Simulation summary

1. HfSeS (P3m1, no. 156): r2SCAN+rVV10 shifted to the HSE06 gap refractive index at long wavelengths 2.93, electronic permittivity 8.57, refractive index at 589 nm 3.47, birefringence at long wavelengths 0.465, birefringence at 589 nm 0.798, onset of direct absorption at 1 per μm 2.45 eV; vs experiment: HfSeS (CdI2 type, P-3m1): electronic permittivity 9.8 (in the basal plane, 298 K, infrared reflectance)
2. ordered Sr₁.₂₅Ca₀.₇₅Si (Pm, no. 6): r2SCAN shifted to the HSE06 gap refractive index at long wavelengths 3.51, electronic permittivity 12.3, refractive index at 589 nm 4.42, birefringence at long wavelengths 0.026, birefringence at 589 nm 0.929, onset of direct absorption at 1 per μm 0.86 eV
3. tetragonal double perovskite Ba₂YTaO₆: r2SCAN shifted to the HSE06 gap refractive index at long wavelengths 2.01, electronic permittivity 4.04, refractive index at 589 nm 2.05, birefringence at long wavelengths 0.007, birefringence at 589 nm 0.008, Abbe number 37
4. CaPbMn₂F₈ (Cmmm, no. 65): r2SCAN+U shifted to the HSE06 gap refractive index at long wavelengths 1.56, electronic permittivity 2.43, refractive index at 589 nm 1.58, birefringence at long wavelengths 0.024, birefringence at 589 nm 0.024, Abbe number 46
5. Np₃PN₆ (Cmc2₁, no. 36): r2SCAN shifted to the HSE06 gap refractive index at long wavelengths 3.32, electronic permittivity 11.0, refractive index at 589 nm 2.99, birefringence at long wavelengths 0.489, birefringence at 589 nm 0.622, onset of direct absorption at 1 per μm 1.49 eV
6. SrCuScTe₃ (P2₁/m, no. 11): r2SCAN+rVV10 shifted to the HSE06 gap refractive index at long wavelengths 2.96, electronic permittivity 8.73, refractive index at 589 nm 3.75, birefringence at long wavelengths 0.224, birefringence at 589 nm 0.981, onset of direct absorption at 1 per μm 1.40 eV
7. PaNbVO6 (P-31c): r2SCAN+U shifted to the HSE06 gap refractive index at long wavelengths 2.52, electronic permittivity 6.33, refractive index at 589 nm 3.15, birefringence at long wavelengths 0.190, birefringence at 589 nm 0.082, onset of direct absorption at 1 per μm 2.11 eV
8. SrPtO3 (Cmcm): r2SCAN shifted to the HSE06 gap refractive index at long wavelengths 2.41, electronic permittivity 5.79, refractive index at 589 nm 2.53, birefringence at long wavelengths 0.272, birefringence at 589 nm 0.358, Abbe number 13
9. La₂AlCrS₆ (P2₁/c, no. 14): r2SCAN shifted to the HSE06 gap refractive index at long wavelengths 2.79, electronic permittivity 7.77, refractive index at 589 nm 3.20, birefringence at long wavelengths 0.046, birefringence at 589 nm 0.137, onset of direct absorption at 1 per μm 2.02 eV
10. LaPS₄ (P2₁/m, no. 11): r2SCAN+rVV10 shifted to the HSE06 gap refractive index at long wavelengths 2.38, electronic permittivity 5.67, refractive index at 589 nm 2.51, birefringence at long wavelengths 0.196, birefringence at 589 nm 0.231, onset of direct absorption at 1 per μm 3.11 eV
11. NaBi(CO₃)₂ (C2/c, no. 15): r2SCAN shifted to the HSE06 gap refractive index at long wavelengths 1.83, electronic permittivity 3.34, refractive index at 589 nm 1.86, birefringence at long wavelengths 0.233, birefringence at 589 nm 0.251, Abbe number 32
12. YTa₃O₉ (Pnma, no. 62): r2SCAN shifted to the HSE06 gap refractive index at long wavelengths 2.17, electronic permittivity 4.70, refractive index at 589 nm 2.22, birefringence at long wavelengths 0.073, birefringence at 589 nm 0.085, Abbe number 32
13. KMnPuBr6 (P-31c): r2SCAN+U+rVV10 shifted to the HSE06 gap refractive index at long wavelengths 1.73, electronic permittivity 2.99, refractive index at 589 nm 1.76, birefringence at long wavelengths 0.036, birefringence at 589 nm 0.041, Abbe number 41
14. C₅H₇NO₅S (P2₁/c, no. 14): r2SCAN+rVV10 shifted to the HSE06 gap refractive index at long wavelengths 1.61, electronic permittivity 2.61, refractive index at 589 nm 1.63, birefringence at long wavelengths 0.070, birefringence at 589 nm 0.072, Abbe number 57
15. K₂SnTeO₆ (R3, no. 146): r2SCAN shifted to the HSE06 gap refractive index at long wavelengths 1.74, electronic permittivity 3.02, refractive index at 589 nm 1.76, birefringence at long wavelengths 0.035, birefringence at 589 nm 0.039, Abbe number 41
16. C₁₀H₁₁NO₂ (P2₁, no. 4): r2SCAN+rVV10 shifted to the HSE06 gap refractive index at long wavelengths 1.70, electronic permittivity 2.90, refractive index at 589 nm 1.74, birefringence at long wavelengths 0.159, birefringence at 589 nm 0.185, Abbe number 27